Computed values

HfPdZn₄ in P6/mmm; r2SCAN; mean net atomic charge of Hf from Bader analysis 1.54 e; mean net atomic charge of Pd from Bader analysis -0.80 e; mean net atomic charge of Zn from Bader analysis -0.18 e
Tl2InCl3 in Cmcm; r2SCAN+rVV10; mean net atomic charge of Tl from Bader analysis 0.71 e; mean net atomic charge of In from Bader analysis 0.75 e; mean net atomic charge of Cl from Bader analysis -0.73 e
CuTi16S32 in R3m; r2SCAN; mean net atomic charge of Cu from Bader analysis 0.63 e; mean net atomic charge of Ti from Bader analysis 1.86 e; mean net atomic charge of S from Bader analysis -0.95 e
CaNiSc₄O₈ in R3m; r2SCAN+U; mean net atomic charge of Ca from Bader analysis 1.56 e; mean net atomic charge of Ni from Bader analysis 1.30 e; mean net atomic charge of Sc from Bader analysis 2.08 e; mean net atomic charge of O from Bader analysis -1.40 e